First-principles data

According to RPA, on RPBE's structures, a (0001)-oriented Zr$_{3}$Ga$_{2}$N$_{2}$ surface in R-3m, rhombohedral (sites: 2) has a RPA adsorption energy of CO of -0.03 eV.

According to hybrid DFT (HSE06), sillenite bismuth silicon oxide has a computed minimum direct band gap of 3.92 eV.

At the DFT (r2SCAN) level, Co$_{10}$Ge$_{3}$Si$_{7}$ in P2$_{1}$, monoclinic shows a bulk modulus K of 224 GPa.

At the r2SCAN+rVV10 level, Cs$_{4}$Bi$_{2}$S in C2/m, monoclinic shows a G-modulus of 9 GPa and a Young's modulus (Y) of 22 GPa.